Calculated properties

r2SCAN gives Ag6Zn3Al2 in R-3m a width of the hyperbolic frequency range of 0.00 eV and an average imaginary part of the interband relative permittivity (800–2500 nm) of 46. r2SCAN gives ordered BaSn0.5Ge0.5 in P21/m an interband contribution to ε_2 at 0.5 eV of 15, an interband contribution to ε_2 at 0.75 eV of 17, an interband contribution to ε_2 at 1 eV of 7.1, an interband contribution to ε_2 at 1.25 eV of 5.1, an interband contribution to ε_2 at 1.5 eV of 6.3 and an interband contribution to ε_2 at 2 eV of 15. r2SCAN predicts that Ti4Ta2Au3C3 in C2/c has a V/N of 14.1 A^3/atom. r2SCAN predicts that Fe2Pt3Au in P4/mmm has an E_f of -0.24 eV/atom.